Calculated properties

r2SCAN+rVV10 with HSE06 band edges gives Au(111) deposited on Ta₃N₅(110) a Schottky barrier height for electrons of 0.63 eV.
r2SCAN+rVV10 with HSE06 band edges predicts that Pb(111) on ZrO2(111) (baddeleyite structure) has a Schottky barrier height for electrons of 1.16 eV.
r2SCAN+rVV10 with HSE06 band edges predicts that Nb(110) deposited on Ti-ended PbTiO₃(100) has a Schottky barrier height for electrons of 0.20 eV.
r2SCAN with HSE06 band edges gives the Ru₂B₃/c-BN(110) contact (remark: this method failed its lab check) a Schottky barrier height for electrons of 2.65 eV and a Schottky barrier height for holes of 3.14 eV.
r2SCAN+rVV10 with HSE06 band edges predicts that the orthorhombic Y₄C₅(010)/monoclinic Y₂GeO₅(201̄) interface (remark: this method failed a lab check: a barrier's change between two metals on one substrate) has a Schottky barrier height for electrons of 1.06 eV and a Schottky barrier height for holes of 4.80 eV.
r2SCAN+rVV10 with HSE06 band edges gives Fm-3m Ir(100) on P-4m2 CdZnTe2(001) [zincblende (100)] (remark: this method failed a lab check: a barrier's change between two metals on one substrate) a Schottky barrier height for electrons of 0.93 eV and a Schottky barrier height for holes of 0.60 eV.
r2SCAN+rVV10 with HSE06 band edges predicts that the tetragonal PdHg(101)/monoclinic V₂O₅(001) interface (remark: this method failed a lab check: a barrier's change between two metals on one substrate) has a Schottky barrier height for electrons of 0.34 eV and a Schottky barrier height for holes of 2.49 eV.
r2SCAN with hybrid band edges gives the 4H-SiC–a-Sc₀.₉Sr₀.₁O₁.₄₅ interface (remark: a learned potential made the glass; this method failed a lab check: barrier for electrons) a conduction-edge offset (Sc₀.₉Sr₀.₁O₁.₄₅ relative to 4H-SiC) of 0.581 eV.
r2SCAN with HSE06 band edges predicts that Zr2Rh on InGaP2(110) (remark: this method failed its lab check) has a Schottky barrier height for electrons of 0.74 eV and a Schottky barrier height for holes of 1.00 eV.
r2SCAN with HSE06 band edges predicts that the TaCr₂/GaSb(110) contact (remark: this method failed its lab check) has a Schottky barrier height for electrons of 0.37 eV and a Schottky barrier height for holes of 0.17 eV.
r2SCAN+rVV10 with HSE06 band edges predicts that Ta(110) deposited on SnO2-ended BaSnO₃(001) has a Schottky barrier height for electrons of -0.85 eV.
r2SCAN+rVV10 with HSE06 band edges predicts that P4/mmm PdHg(101) on Pbcn MgNb2O6(110) (remark: this method failed a lab check: a barrier's change between two metals on one substrate) has a Schottky barrier height for electrons of 1.70 eV and a Schottky barrier height for holes of 3.48 eV.
r2SCAN with HSE06 band edges gives the HfGe₂/6H-SiC(0001̄) contact (remark: this method failed its lab check) a Schottky barrier height for electrons of 1.21 eV and a Schottky barrier height for holes of 1.70 eV.
r2SCAN+rVV10 with HSE06 band edges gives the NiSi₂(111)–monolayer GaTe interface (remark: this method failed a lab check: a barrier's change between two contacts, against spectra) a Schottky barrier height for electrons of 0.936 eV and a Schottky barrier height for holes of 1.187 eV.
r2SCAN+rVV10 with HSE06 band edges predicts that Bi(0001) deposited on Si₂N₂O(010) has a Schottky barrier height for electrons of 3.90 eV.
r2SCAN with HSE06 band edges gives IrSi on Si(001), with segregated H (remark: this method failed its lab check) a Schottky barrier height for electrons of 0.64 eV and a Schottky barrier height for holes of 0.48 eV.